Calculated properties

Calculations on the (001) surface of W-Ir-Al compound W2IrAl2 (space group I4/mmm, No. 139) with r2SCAN yield a specific surface energy of 2.32 J/m².
Calculations on the (221) surface of Ta-Pt-Al compound Ta6PtAl (space group Pm-3, No. 200) with r2SCAN yield a work function Φ of 4.03 eV.